First-principles data

When gaseous Cr(C6H6)(CO)2⁺ (cation of: (benzene)dicarbonylchromium) is calculated with ωB97M-V//ωB97X-D3(BJ), the spin multiplicity of the ground state is 4.
We ran RPBE//r2SCAN+rVV10 on the reaction O-SnBr3* + H2O → O-SnBr2(OH)* + HBr (co-reactant's ligand exchange; following O-H* + SnBr4 → O-SnBr3* + HBr; the grafted Sn is bonded to three O of the surface) on non-crystalline InGaZnO4 with 6.9 surface OH per nm² (1.16 nm² supercell) (remark: not checked against measurements; one patch of a glass that a learned potential made) and found that its ΔE_ads before reaction (negative if bound) is -0.63 eV and its reaction energy at the most stable site found, from separated reactants to separated products is 0.05 eV.
We ran r2SCAN on ordered P-for-As substitution (1 per 8 As sites) in gallium monoarsenide [F-43m, no. 216] (neutral Ga8As7P supercell, space group F-43m, (111)[11-2] shear, all other stress components relaxed) and found that its shear component of the Cauchy stress at an imposed shear strain of 1.4% is 0.56 GPa, its shear component of the Cauchy stress at an imposed shear strain of 3.5% is 1.33 GPa, its shear component of the Cauchy stress at an imposed shear strain of 7% is 2.51 GPa, its shear component of the Cauchy stress at an imposed shear strain of 10.5% is 3.52 GPa, its shear component of the Cauchy stress at an imposed shear strain of 14% is 4.37 GPa and its shear component of the Cauchy stress at an imposed shear strain of 17.5% is 5.08 GPa.
When the recoil ejection of Cu from the surface of initially adsorbate-free Cu(111) slab with F added at an areal density of 9.1 nm⁻² (out-of-plane outward kick to Cu, surface bonds 9 Cu-Cu and 2 Cu-F, 1.33 Å below the highest atom, 0.66 nm² cell, T 0 K) is calculated with r2SCAN (remark: this method missed its lab check on differences between elements' cohesive energies), the unrelaxed binding energy of Cu (cost of removal as a neutral atom, all atoms fixed) is 4.62 eV.
We ran HSE06-D3(BJ)//r2SCAN+rVV10 on the reaction La* + NMe3(g) → La(NMe3)* at a top La atom (originally bonded to 8 Cl) on LaCl3(10-10) facet (1.96 nm² supercell) (remark: not checked against measurements) and found that its reaction energy of the ligand's uptake is -1.02 eV.
When the splitting of the germanium model compound Ge(GeH3)(OH)2-GeH3 at the Ge-Ge bond by the HF2⁻ anion in water (no explicit water beyond the model, etchant concentration 1 mol·L⁻¹, associative mechanism) is calculated with ωB97M-V/SMD//B3LYP-D4 (remark: this method missed its lab check; the change with temperature is unreliable; with so few waters the barrier may be far off; ωB97M-V's barriers for Ge and SiGe are far above those from measured etch rates), the ΔG‡(80 °C, largest rise from reactants or any earlier minimum) is 108.4 kJ mol⁻¹ and the decadic logarithm of the Eyring–Polanyi rate per bond in s⁻¹ at 80 °C with etchant at 1 mol dm⁻³ is -3.2.
When interstitial O in the Al2O3/Si(001) interface region (Al2O3 on the lower Si(001) face, interface 2, 1.9 Å into the Si, bonded to 2 Si for q = 0, to 2 Si for q = -2) is calculated with TASK (remark: one site in one model; includes a wider rearrangement of the stack; its rebonding leaves an atom further out short of a bond; not converged with the cell's size; its depth differs with its charge; the same calculation in HSE06 missed its lab check), the ε(0/-2) − E_VBM, Si is 0.81 eV.
When the reaction Al(CH3)2Cl* → Al(CH3)2* + Cl* on Al/Sc-terminated Al3Sc(111) precovered with 8.6 CH3 per nm² (1.16 nm² cell) is calculated with harmonic transition-state theory on RPBE//rev-vdW-DF2 (remark: may be too fast, as any rise to the separated fragments isn't counted), the log10 of the reactive sticking coefficient at 300 °C, neglecting site blocking by the layer is -25.8.
When a substitutional Br impurity at the Se site in orthorhombic diantimony triselenide (at the 4c position, 3 × Sb at ⟨d⟩ = 2.76 Å) is calculated with r2SCAN+rVV10 with HSE06 band edges (remark: a lower state may be missing; this method missed its lab check), the E(+/-) - E_VBM is 1.19 eV and the E_CBM - E(+/-) is 0.22 eV.
We ran r2SCAN on diffusion of the pair of substitutional Ti and a vacancy on Al sites along the Σ5 (310)[001] symmetric tilt grain boundary in CsCl-type IrAl (remark: not checked against measurements) and found that its energy of the defect at the boundary minus that of the same defect in bulk IrAl is -0.34 eV.
When one H2O molecule on free-standing graphene with a four-atom hole (one C and its three neighbours) (at the saddle point for passage through the sheet) is calculated with HSE06-D3(BJ) on r2SCAN+rVV10 geometries (remark: the spin state depends on the k-mesh), the total magnetic moment is 2 μ_B.
When WF6 on alpha-Al2O3(0001) bearing 5.1 singly coordinated OH and 5.1 bridging OH per nm² (adsorbed as the whole molecule, 0.73 per square nanometre) is calculated with r2SCAN+rVV10 (remark: not checked against measurements; at best metastable, as a reacted form is lower in r2SCAN+rVV10), the E_ads (negative for stable adsorption) is -1.13 eV.